Simulation summary

When SnNbO3 [Pm-3m] is calculated with PBEsol, the volume is 13.0 A^3/atom.